Simulation summary

| Compound | System | Theory | Remark | I_IR per cell (E ⊥ surface) [km/mol] |
|---|---|---|---|---|
| hydroxylated monoclinic HfO₂(-111) slab carrying 2.3 bridging and 2.3 terminal OH groups per square nanometer | band of the bend of OH bonded to two Hf (the highest in wavenumber of 3 such; one mode per cell) at the reacting site before the step O-H* + O-HfCl3* → (O)2HfCl2* + HCl (earlier: HfCl4 binds at O-H and loses Cl as HCl), cell covering 1.3 square nanometres | r²SCAN+rVV10 | not checked against measurements | 0.9 |
| hydroxylated (101) face of α-cristobalite SiO₂ with 4.9 OH nm⁻² present as single silanols | band of the rock of CH3 bonded to N (mixed with the antisymmetric deformation of CH3 bonded to N; the 2nd highest in wavenumber of 4 such; one mode per cell) at the reacting site after the step O-SiMe3* + SiH(NMe2)3 → O-SiH(NMe2)2* + SiMe3(NMe2) (earlier: SiMe3(NMe2) binds at O-H and loses NMe2 as HNMe2), cell covering 1.6 square nanometres | r²SCAN+rVV10 | not checked against measurements; the product may have lower forms | 12 |